Computed values

3-atom Fe cluster on H-covered Si(100)-(2×1), each dimer atom bearing one H, lowest form found, including any reaction with the surface / PBEsol (remark: the same calculation in r2SCAN+rVV10 missed its lab check; an atom lies within the surface; it reacts with the surface, and a lower structure may well be missing) / binding energy per atom against isolated adatoms (positive if bound): 0.13 eV / energy per atom relative to the bulk metal: 1.19 eV / binding energy per atom against free atoms (positive if bound): 4.47 eV
cluster of 2 Fe atoms on α-cristobalite SiO2(101) terminated by 2.4 OSi(CH3)3 and 2.4 OH groups per square nanometer, lowest form found, unreacted with the surface / rev-vdW-DF2 (remark: the same calculation in r2SCAN+rVV10 missed its lab check; may include a change of the surface itself; an atom lies within the surface; rests on an intact structure that is metastable against reacting with the surface; the flat form isn't level) / binding energy per atom against isolated adatoms (positive if bound): 1.14 eV / energy to detach one atom as an isolated adatom: 2.28 eV / energy per atom relative to the bulk metal: 3.33 eV / binding energy per atom against free atoms (positive if bound): 1.71 eV